ditellurium chloride (Te$_{2}$Cl) [Cmcm] by r2SCAN+D4 with independent particles and HSE06's gap -> variation of the optical absorption onset with polarisation 0.08 eV
Hf$_{2}$TiSb$_{3}$ [R-3m] by r2SCAN+rVV10 -> D$_{calc}$ 9.12 g cm⁻³, ΔE vs. competing phases 66 meV per atom, cohesion energy 5.01 eV/atom, density of states at the Fermi level 0.65 per eV per atom
Li$_{2}$Zr(CN$_{2}$)$_{3}$ [R-3c] by r²SCAN -> clamped-ion dielectric permittivity ε(∞) 4.49
BeBrCl [Cmc21] by r2SCAN+rVV10 -> mean atomic volume 22 Å³/atom